Computed values

[PBEsol] ordered Al0.5In0.5 in P4/mmm, No. 123 (remark: doubtful: the cell and its end members may not have kept one structure): ΔH_mix from the I4/mmm end members In and Al = 167.6 meV per atom
[r2SCAN] ordered Sc0.5In0.5N in I-42d, No. 122: electron effective mass = 0.45 m_e
[PET-OMAD-S+D3(BJ) (machine-learned potential)] 2H-GeC: cell volume per atom = 12 A^3/atom
[LDA] LaYO3 in P3m1, at 1.5 GPa: electron effective mass = 0.98 m_e
[PBE0] LiZnP in F-43m, No. 216: calculated energy gap = 2.5 eV; vs experiment: band gap = 2.04 eV (direct)
[PBEsol] K2IF in P4/mmm: cell volume per atom = 35 A^3/atom
[PBEsol] WTiGe2Si2 in P4mm, No. 99: cell volume per atom = 14 A^3/atom
[PBEsol] HfNbN in P4/nmm, No. 129: cell volume per atom = 14 A^3/atom